r²SCAN predicts that RbHfAsS (P2_1/c) has a compression modulus of 51 GPa.

r2SCAN+rVV10 gives Na2BiInS4 (P2/c) a compression modulus of 51 GPa.

r2SCAN+rVV10 predicts that SrCd2Sb2 (P-3m1) has a compression modulus of 45 GPa.

r²SCAN gives Sc4Te5 (I4/m) a compression modulus of 52 GPa.

r²SCAN gives NaHf2TaN4 (R-3m) a compression modulus of 174 GPa.

r2SCAN+U+rVV10 gives Cu(NO3)2 (I4_1/a) a compression modulus of 7 GPa.

r2SCAN+rVV10 predicts that KV3O8 (P2_1/m) has a compression modulus of 39 GPa.

r²SCAN predicts that BaMgSn (P4/nmm) has a compression modulus of 33 GPa.